Computed values

Au4Ag3Al (P4/mmm), (110) surface, 8.4 Å film; r2SCAN meta-GGA; work function 4.6 eV
(100)-oriented orthorhombic Pd₄Sn surface (Fdd2), 7.2 Å thick; DFT (PBEsol) (remark: doubtful: the cells may differ in a second way, such as a distortion that only some of them made, so their differences needn't come from the stated change); work function 5.0 eV
(100)-oriented tetragonal ordered Ga₀.₂Al₀.₈N surface (I-4), 10.4 Å thick; DFT (PBEsol); calculated smallest direct gap 0.765 eV
orthorhombic Ir₂Pt (Cmcm); r²SCAN+rVV10; density of states within about 0.2 eV of the Fermi level 1.106 states/eV per atom
trigonal LaPbPd (P31m), Mg_Pb, substituted fraction x = 1/9; DFT (PBEsol); substitution energy 0.4 eV
monoclinic CoCr₁₂Nb₄Ni₃Ta₄ (C2/m); r2SCAN meta-GGA (remark: doubtful: the cells may be in different spin or electronic states, so their differences needn't come from the stated change); formation energy 0.1 eV per atom
(11-20)-oriented rhombohedral CaCu₃ surface (R-3m), 8.2 Å thick; DFT (PBEsol); work function 3.9 eV
orthorhombic HfPdSi (Pnma); AM05 (remark: doubtful: it includes the strain energy of another functional's geometry); formation energy -1.1 eV per atom
layered LiO₂Rh (R-3m), Mg_Li, substituted fraction x = 1/13; r²SCAN+rVV10; calculated widest gap near the Fermi level 1.648 eV; calculated gap between filled and empty levels 0.000 eV
rhombohedral C₄HfN₄Ti₇ (R3m), Bi_Ti (site 6 of 7), 14.3% Bi substitution; HSE06 hybrid DFT (remark: doubtful); density of states within about 0.4 eV of the Fermi level 0.124 states/eV per atom
La2Sc2BiSb (I4mm), (100) surface, 9.0 Å film; SevenNet-0 (machine-learned potential); surface energy 0.7 J/m²
Au3Ag (P-6m2), (11-20) surface, 8.6 Å film; MS0 (remark: doubtful: it includes the strain energy of another functional's geometry); surface energy 1.0 J/m²
rhombohedral C₂O₆RbTl (R-3), V_Rb⁰, vs. pure elements, 40 atoms/cell; r2SCAN meta-GGA; formation energy 5.4 eV
tetragonal Ni₃Pd₈PtTl₄ (I4/mmm); PBEsol+DMFT; largest lasting moment of a d shell in the paramagnet 0.911 μB; largest instantaneous moment of a d shell 1.054 μB
orthorhombic ordered Cd₀.₁₂₅Zn₀.₈₇₅O (Amm2), Ni_Zn (site 1 of 4), substituted fraction x = 1/14; optB88-vdW; net spin moment of the cell 2.031 μB; largest spin moment on one atom 1.574 μB
orthorhombic Au₂GaSn₂ (Cmc2₁), Cd_Ga, substituted fraction x = 1/6; r2SCAN meta-GGA; lattice constant a 4.311 Å; lattice constant b 13.12 Å; lattice constant c 8.605 Å; mean distance from the doped site to its 5 nearest neighbours 2.793 Å; change in volume per atom 1.175 %
seligmannite AsCuPbS₃, As_S⁰ (site 4 of 4), vs. pure elements, 24 atoms/cell; r²SCAN+rVV10 (remark: doubtful: it includes the strain energy of another functional's geometry); formation energy 1.6 eV
orthorhombic Ge₄PdPt₃Y₂ (C222), Ag_Pt (4-fold site), substituted fraction x = 1/9; optPBE-vdW; density of states within about 0.4 eV of the Fermi level 0.464 states/eV per atom
cubic AsCu₃Se₄ (P-43m), Si_As, substituted fraction x = 1/8; DFT (PBEsol); density of states within about 0.4 eV of the Fermi level 0.452 states/eV per atom
monoclinic Hf₂SnTe₈Ti (P2/m); r²SCAN+D3(BJ); calculated band gap 0.0 eV
Ga₄In₂SeTe₅, isolated sheet; HSE06 hybrid DFT (remark: doubtful); electron affinity 3.4 eV
cubic MoNb₂Ta (Fm-3m); MS1; density of states within about 0.4 eV of the Fermi level 1.068 states/eV per atom
monoclinic Bi₂IInSe₄ (C2/m), V_Se⁰ (next to 2 Bi and 1 In), supercell size: 24 atoms; r2SCAN meta-GGA; mean outward shift of the defect site's first shell of neighbours -0.065 Å; largest shift of a host atom 0.677 Å
NiAgCu4Al2 (R3m), neutral Al-on-Cu antisite (next to 3 Ag, 6 Al, 2 Cu and 3 Ni), 32-atom cell, from the pure elements; DFT (PBEsol); formation energy -0.6 eV
tetragonal AlCo₂SbTa₂ (I-42d), V_Co⁰, vs. pure elements, 24 atoms/cell; r2SCAN meta-GGA; formation energy 3.4 eV
monoclinic HgKS (C2/m); optB88-vdW; calculated band gap 0.9 eV
monoclinic Br₄InOTa (C2), isolated sheet, 2 layers thick; DFT (PBEsol); mean electron effective mass 0.44 electron masses
(10-10)-oriented trigonal CrNTa surface (P31m), 4.4 Å thick; HISS; calculated band gap 0.0 eV
C15 Co₂Nb, Rh_Co, substituted fraction x = 1/16; rMS-RPBEl; substitution energy -0.2 eV
tetragonal CdS₄SeZn₄ (I-4m2), Br_Se, substituted fraction x = 1/5; optPBE-vdW (remark: doubtful: it includes the strain energy of another functional's geometry); substitution energy 0.8 eV
tetragonal AuNi₅Te₈ (I-4m2), V_Te⁰ (next to 1 Au and 3 Ni), vs. pure elements, 28 atoms/cell; HSE06 hybrid DFT (remark: doubtful: it includes the strain energy of another functional's geometry); formation energy 0.9 eV
AsP (C2/m); HSE06+D3(BJ); density of states within about 0.2 eV of the Fermi level 0.127 states/eV per atom